First-principles data

| crystal | space group | method | result |
|---|---|---|---|
| monoclinic AlNi₄Si | C2/m, monoclinic | r2SCAN | color coordinate L* 76; CIE a* 2; CIE b* 11; metric chroma C*_ab 11 |
| monoclinic ZnCaAs | C2/m, monoclinic | r2SCAN | m_e* at 6° from the (100) plane normal 0.40 m0; m_e* at 6° from c 0.56 m0; electron effective mass along b 2.6 m0 |
| hexagonal Pt₃LaGe₂ | P6₃/mmc, hexagonal | r2SCAN | hyperbolic bandwidth 0.00 eV; average imaginary part of the interband relative permittivity (800–2500 nm) 32 |
| rhombohedral Ba₃Ga₂H₆P₆O₁₈ | R3̄, rhombohedral | r2SCAN shifted to the HSE06 gap | real part of the refractive index at 589 nm with the electric field perpendicular to c 1.67; index of refraction for c-polarized light (589 nm) 1.66 |
| Ru(TeO3)2 | P21/c | r2SCAN shifted to the HSE06 gap | calculated absorption edge offset above E_g 0.05 eV; direct-transition absorption onset at α = 10 × 10⁴ cm⁻¹ 3.07 eV; direct contribution to the absorption coefficient at 589 nm 0.24 per μm; theoretical maximum power conversion efficiency of a 0.5 μm thick solar cell from direct absorption 16.9 % |
| orthorhombic TiZr₄ | Ibam, orthorhombic | r2SCAN | N(E_F) 1.04 per eV per atom |
| tetragonal YLa₂Si₂ | P4/mbm, tetragonal | r2SCAN | interband ε_2 at 3 eV 13; interband ε_2 at 5 eV 6.3 |
| Y2NbIr4Si3 | P-4m2 | r2SCAN | mean atomic volume 17.3 Å^3/atom |